Computed values

Cu interstitial at the (11-22) twin boundary in WC-type TaN, most favorable interstitial site, 1 solute per 0.84 nm² of boundary / DFT-r2SCAN (remark: not checked against measurements) / segregation energy from an interstitial site in bulk TaN (negative if bound): -7.62 eV